{"compound": "Cu₃TaTe₂S₂", "space_group": "Cmm2, no. 35", "method": "DFT (r2SCAN)", "mean Cu on-site force constant [N/m]": 70, "mean Ta on-site force constant [N/m]": 364, "mean Te on-site force constant [N/m]": 141, "mean S on-site force constant [N/m]": 157}
{"compound": "Ba₆ZrS₈", "space_group": "Fm3̄m, no. 225", "method": "r2SCAN+rVV10", "mean Ba on-site force constant [N/m]": 76, "mean Zr on-site force constant [N/m]": 140, "mean S on-site force constant [N/m]": 78}
{"compound": "Ag₂AlBO₄", "space_group": "I4̄, no. 82", "method": "DFT (r2SCAN)", "mean Ag on-site force constant [N/m]": 61, "mean Al on-site force constant [N/m]": 423, "mean B on-site force constant [N/m]": 418, "mean O on-site force constant [N/m]": 297}
{"compound": "GeAsTe3", "space_group": "P-31m", "method": "r2SCAN+rVV10", "mean Ge on-site force constant [N/m]": 181, "mean As on-site force constant [N/m]": 59, "mean Te on-site force constant [N/m]": 81}
{"compound": "BaGe₃", "space_group": "P6₃/mmc, no. 194", "method": "DFT (r2SCAN)", "mean Ba on-site force constant [N/m]": 55, "mean Ge on-site force constant [N/m]": 78}
{"compound": "NaScGe₂O₆ pyroxene", "method": "DFT (r2SCAN)", "mean Na on-site force constant [N/m]": 43, "mean Sc on-site force constant [N/m]": 272, "mean Ge on-site force constant [N/m]": 591, "mean O on-site force constant [N/m]": 266}
{"compound": "MgFeRhO₄", "space_group": "P4₁22, no. 91", "method": "r2SCAN+U", "mean Mg on-site force constant [N/m]": 184, "mean Fe on-site force constant [N/m]": 229, "mean Rh on-site force constant [N/m]": 504, "mean O on-site force constant [N/m]": 221}
{"compound": "SrP", "space_group": "P-62m", "method": "r2SCAN+rVV10", "mean Sr on-site force constant [N/m]": 85, "mean P on-site force constant [N/m]": 107}